- Mn9InGa2 (P-62m), +1% biaxial strain in the (0001) plane: PBEsol (remark: doubtful) calculated band gap 0.00 eV
- PdTaNbS6, nanosheet: rVV10 calculated band gap 0.00 eV
- Ta3Hf3C2N (P3): LDA calculated band gap 0.00 eV
- NaLiO8Cl2 (Amm2): HSE03 calculated band gap 7.07 eV